According to r²SCAN, AgGaP2O7 in #14 has a me* of 0.51 mₑ.
According to HSE06 + SOC, AgF in #221 has a me* of 0.36 mₑ.
At the r²SCAN level, Y2O2(SO4) in #121 shows a me* of 1.10 mₑ.
At the r2SCAN+rVV10 level, C4H6O4Zn in #14 shows a me* of 4.30 mₑ.
At the r²SCAN level, CaNbSi2O7 in #5 shows a me* of 6.10 mₑ.
At the r²SCAN level, La2O2Se in #139 shows a me* of 1.10 mₑ.
According to r2SCAN+rVV10, C16H26Cl2N2O16 in #2 has a me* of 13.00 mₑ.
According to r²SCAN, Na2UW2O10 in #2 has a me* of 19.00 mₑ.